formula, space group, method, DOS(EF) [per eV per atom]
FeCo₂AuN, "P4/mmm, #123", r2SCAN, 0.56
ZrNiCu₄, "F4̄3m, #216", r2SCAN, 0.31
HgGeS, "Pmmn, #59", r2SCAN+rVV10, 0.052
BaPdAuGe₂, "P4/nmm, #129", r2SCAN, 0.51
Mg₂CoSn₂, "C2/c, #15", r2SCAN, 0.51
BiPdIrO₆, "P4₂nm, #102", r2SCAN, 0.26
NbFe4Pt, F-43m, r2SCAN, 0.35
Ni₃PtSi₄, "Pm, #6", r2SCAN, 0.26
Sr₂Pd₃Ga₉, "C2/c, #15", r2SCAN, 0.19
La₃Mg₂Ag₃In, "Amm2, #38", r2SCAN, 0.90
Zr₉In₂Sn, "P4/mmm, #123", r2SCAN, 0.64
Y₄Ni₃C₅, "C2/m, #12", r2SCAN, 0.44
Sr₆Ge₂ON, "Fm3̄m, #225", r2SCAN+rVV10, 0.53
La4RhGa3, Pmm2, r2SCAN, 0.84
In2Bi, P63/mmc, r2SCAN+rVV10, 0.42
NaYbS₂, "R3̄m, #166", r2SCAN, 0.47
Zr₆IrBi₂, "P6̄2m, #189", r2SCAN, 0.60
SmNiGe2, Cmcm, r2SCAN, 0.41
Sc3Pd4Ge2Si2, Immm, r2SCAN, 0.41
Mn2TaGa, P4/mmm, r2SCAN, 0.58
ScHfAu, P4mm, r2SCAN, 0.70
Cu₂AuGa₂, "C2/m, #12", r2SCAN, 0.29
Ag₂BrClF, "C2/m, #12", r2SCAN+rVV10, 0.37
RhIn6Ge2, P-62m, r2SCAN, 0.32